First-principles data

Cu$_2$B$_2$SSe$_3$ (P1) / DFT (PBEsol) (remark: doubtful: it relaxed to a cell whose proportions differ from the given one's by over 8%) / computed band gap: 1.3 eV
Sb$_2$As$_2$Te$_3$ (Pm), under 3 GPa / r²SCAN+D3(BJ) / computed band gap: 0.0 eV